Simulation summary

LDA gives HfNbO₈TiV (space group Pm) a magnetic moment of 0.16 μB per atom.

PBEsol gives As at the Si position (As_Si) in CoNiSi₄ (space group P4/mmm) (under -1% of biaxial strain in the (001) plane, 6.25% As) a density of states within about 0.4 eV of the Fermi level of 0.201 states/eV per atom.

PBEsol gives AsIn₆P₃Sb₂ (010) (space group Cm) (6.5 Å film) a surface energy of 0.54 J/m².

PBEsol predicts that a neutral Ti antisite on the In site (Ti_In) in ordered Ti₂In₀.₅Al₀.₅C (space group P6̄m2) (under -1.5% of biaxial strain in the (0001) plane, 32-atom cell) has a mean outward shift of the defect site's first shell of neighbours of -0.006 Å and a largest shift of a host atom of 0.025 Å.

PBEsol gives MoSi₆W₂ (space group C222) a volume of 13.3 Å³ per atom.

PW91 gives BiInNi₂ (100) (space group Pmn2₁) (4.0 Å film) a density of states within about 0.2 eV of the Fermi level of 0.816 states/eV per atom.

r²SCAN predicts that a neutral vacant Ti site (Vac_Ti) (site 2 of 2) in CHf₂N₄Ti₃ (space group R3̄m) (40-atom cell) has a mean outward shift of the defect site's first shell of neighbours of 0.093 Å and a largest shift of a host atom of 0.093 Å.

PBE+D3(BJ) predicts that Bi substituting for Se in HfSSe (space group P3m1) (11.1% Bi) has a lattice constant a of 3.642 Å, a lattice constant c of 6.035 Å, a mean distance from the doped site to its 3 nearest neighbours of 3.025 Å and a change in volume per atom of 1.083 %.